| Compound | Space group | Case | Method | Remark | Effective mass of electrons [m_0] |
|---|---|---|---|---|---|
| SnPSe3 | P21/c | uniaxial [100] strain of -2% | GGA-PBE | doubtful: the k-points may have missed a band edge, or a crossing of bands | 0.63 |
| Sr2HfPbO6 | Fm-3m | - | revTPSS | - | 0.31 |